- Si(001)-2×1 with Cl termination, reaction AsH3(g) + Cl* → AsH2* + HCl(g) (exchange with a surface group; the two bonds swap partners) at a surface Ge atom next to Si, simulation cell of area 2.36 nm²: r2SCAN+rVV10 length of the new As-Ge bond in the product 2.44 Å
- clean Ge(001)-(2×1) surface, ε_xx = ε_yy = +1.5%, reaction AsH3(g) → AsH2* + H* (dissociative adsorption) at the two atoms of one dimer (bare Ge and bare Ge), surface supercell of 2.64 nm²: r2SCAN+rVV10 length of the new As-Ge bond in the product 2.45 Å, length of the new H-Ge bond in the product 1.54 Å